First-principles data

Ta4Cr3 (I4/mmm); PBEsol; density of states within about 0.2 eV of the Fermi level: 1.132 states/eV per atom; shear modulus (Hill average): 52.55 GPa; Young's modulus (Hill average): 146.5 GPa; elastic constant C11: 355.8 GPa; elastic constant C12: 167.9 GPa; elastic constant C13: 166.3 GPa
BiHgBaRb (F-43m, #216); PBEsol; bulk modulus: 23 GPa